1. Na3Sb2Br9 in C2: r²SCAN+rVV10 computed energy band gap 1.41 eV
2. PrGaO3 in Pnma: DFT-HSE06 (remark: 4f levels left out) computed energy band gap 5.52 eV
3. Cs2AgAuI4 in Cm: r²SCAN+rVV10 cell volume per atom 42.1 Å3/atom
4. MgIn2Se4 (magnesium indium selenide) in R-3m: DFT-HSE06 computed lowest direct bandgap 1.28 eV
5. Y2AgAu2 in I4/mmm: DFT-r2SCAN ρ_calc 10.14 g/cm^3, energy above the convex hull of competing phases 58 meV/atom, crystal binding energy relative to isolated atoms 4.30 eV atom⁻¹, DOS at the Fermi level 0.49 per eV per atom
6. Cu2Al in I4/mmm: DFT-r2SCAN magnetic moment 0.00 μB/atom
7. Na2AgSb in Cmcm: r²SCAN+rVV10 static dielectric constant 15.8
8. CuSi4P3 in Pmm2: DFT-r2SCAN heat of formation -0.19 eV atom⁻¹
9. La3Ga in Pm-3m: r²SCANh ρ_calc 6.65 g/cm^3
10. ThOs3C in Pm-3m: DFT-r2SCAN cell volume per atom 15.3 Å3/atom
11. HfOs3B in Pm-3m: DFT-r2SCAN computed energy band gap 0.00 eV
12. KDyTi2O6 in Pmc2_1: DFT-r2SCAN clamped-ion dielectric permittivity ε(∞) 5.34, wavenumber of the lowest optical phonon at the Γ point 95 cm-1, highest Γ-point phonon frequency including LO–TO splitting 837 cm-1, average frequency ω_avg of the polar lattice vibrations 150 cm-1